DFT results

PBEsol+DMFT gives RuInSn in P4/mbm, no. 127 a largest lasting moment of a d shell in the paramagnet of 0.101 μB, a largest instantaneous moment of a d shell of 1.447 μB and a mass enhancement of the quasiparticles of 1.133.
r2SCAN+rVV10 predicts that Ba2PbCaSe3S in P1 (remark: doubtful: it includes the strain energy of another functional's geometry) has a formation energy of -1.94 eV per atom.